DFT results

r²SCAN run on Ru in Fm-3m, Mg_Ru at the (111) CTB (remark: not checked against measurements; the reference site may not be converged) finished: E_seg at the site nearest the fault plane, negative for binding = 0.166 eV, E_seg at the most stable site near the fault, negative for binding = -0.118 eV